Computed values

TbTaO4 (terbium tantalum oxide) (P2/c) by r²SCAN → ion-clamped dielectric constant 4.33, lattice contribution to the permittivity ε_latt 11.1, RI 2.08, Δn 0.094, sub-gap reflectivity R 0.123, high-frequency polarizability α∞ 9.31 Å³ per formula unit
Li2AlO(BO3) (P21/c) by HSE → ion-clamped dielectric constant 2.43, RI 1.56, Δn 0.057, sub-gap reflectivity R 0.048, high-frequency polarizability α∞ 6.23 Å³ per formula unit
Ti3TeO8 (P1) by r²SCAN → ion-clamped dielectric constant 3.52, lattice contribution to the permittivity ε_latt 6.04, RI 1.88, Δn 0.221, sub-gap reflectivity R 0.093, high-frequency polarizability α∞ 23.8 Å³ per formula unit
Tl3ThF7 (Cmcm) by r²SCAN → ion-clamped dielectric constant 3.42, lattice contribution to the permittivity ε_latt 20.2, RI 1.85, Δn 0.050, sub-gap reflectivity R 0.089, high-frequency polarizability α∞ 20.9 Å³ per formula unit
K2ZnP4O12 (Cc) by r²SCAN → ion-clamped dielectric constant 2.44, lattice contribution to the permittivity ε_latt 4.82, RI 1.56, Δn 0.009, sub-gap reflectivity R 0.048, high-frequency polarizability α∞ 20.1 Å³ per formula unit
GeAsS (Pnna) by HSE → ion-clamped dielectric constant 7.51, RI 2.74, Δn 0.386, sub-gap reflectivity R 0.217, high-frequency polarizability α∞ 11.8 Å³ per formula unit
Sr2SmNbO6 (strontium samarium niobium oxide) (P2_1/c) by HSE → ion-clamped dielectric constant 4.05, RI 2.01, Δn 0.012, sub-gap reflectivity R 0.113, high-frequency polarizability α∞ 17.5 Å³ per formula unit
ZnO2 (Pa-3) by r²SCAN → ion-clamped dielectric constant 3.79, lattice contribution to the permittivity ε_latt 6.10, RI 1.95, Δn 0.000, sub-gap reflectivity R 0.103, high-frequency polarizability α∞ 3.33 Å³ per formula unit